We ran HSE06 on Y_Zr-N_O in monoclinic ZrO2 (charge +3, spin 1/2, on the O site with 3 Zr at a mean 2.09 Å, about C1 symmetry, nucleus: Zr with 6 O at 2.07 to 2.20 Å and 1 N at 2.42 Å, 2.42 Å from the atom with the most spin) (remark: the isotropic part is numerically unsure by about 3 MHz; the isotropic part lacks core polarization) and found that its isotropic ⁹¹Zr hyperfine coupling a is 6.99 MHz.
We ran r2SCAN on HSE06 geometries on Ti_Hf-Ga_Hf in HfZrO4 (Pc, #7) (polar orthorhombic phase, Hf and Zr in alternate (001) planes, charge 0, spin 1/2, about C1 symmetry, nucleus: Zr with 7 O at 2.03 to 2.25 Å, 2.18 Å from the atom with the most spin) (remark: hardly checked against measurements for such a metal; a lower, rearranged state exists; the isotropic part is numerically unsure by about 3 MHz; the isotropic part lacks core polarization; in a test radical the isotropic part was over 25% off the all-electron value) and found that its isotropic ⁹¹Zr hyperfine coupling a is 4.87 MHz.